DFT results

Compound, Symmetry, System, measured, Functional, Remark, Result
Ba2Y2Zn3Ag5, P1, -, -, r²SCAN+SOC, doubtful: it includes the strain energy of another functional's geometry, formation energy referenced to the Immm phases of BaYZn4 and BaYAg4 -5.744 meV/atom
GaAlN2, P3m1, under biaxial strain of +2.4% in the (10-10) plane, -, LC-ωPBE, -, computed energy band gap 9.13 eV
SrBi2O6, P-31m, under biaxial strain of +4.5% in the (10-10) plane, -, r²SCAN, without LO-TO splitting, maximum zone-center phonon frequency (no LO-TO splitting) 557 1/cm
SrCaPt3Zn, R3m, -, -, HSE, -, mean atomic volume 19.3 A^3/atom
Zr5Ga, Cmmm, -, -, HSE, -, formation energy from the elements -0.18 eV per atom
NbReS3Se, P3m1, -, -, r²SCAN+D3(BJ), -, formation energy from the elements -0.82 eV per atom
SiAsS, P-1, +2.4% axial strain in the [100] direction, -, vdW-DF3-opt1, -, softest optical mode frequency at q = 0 (negative if unstable) 105.0 1/cm
Mg2SiSeS3, P1, -, -, PET-OMAD-S (machine-learned potential), -, formation energy from the elements -1.02 eV per atom
BiSbNb2O8, P-1, -, -, GGA-PBEsol, -, mean atomic volume 13.5 A^3/atom
rock-salt TiN, Fm-3m, under biaxial strain of +1% in the (001) plane, "unstrained TiN (face-centred cubic, Fm-3m): resistivity 25 μΩ cm (298 K)", GGA-PBEsol, -, ρ(300 K) 15.5 μΩ cm
Sc3In3GaN7, R3m, under biaxial strain of +1% in the (0001) plane, -, PET-OMat-S (machine-learned potential), -, strain energy per atom 3.002 meV/atom; mean biaxial stress (tension positive) 3.971 GPa
MgSc2Zn, P4mm, -, -, GGA-PBEsol, -, bulk modulus B_0 58 GPa
MoNiAl2, Fm-3m, -, -, r²SCAN, without LO-TO splitting, maximum zone-center phonon frequency (no LO-TO splitting) 334 1/cm
Li5H4F, R-3m, -, -, PET-MAD-S 1.6 (machine-learned potential), -, formation energy from the elements -1.00 eV per atom
CsPtH2, Cmcm, -, -, GGA-PBEsol, -, softest optical mode frequency at q = 0 (negative if unstable) 16.58 1/cm
AgZnAsO4, I-4, -, -, mBJ, -, computed energy band gap 2.97 eV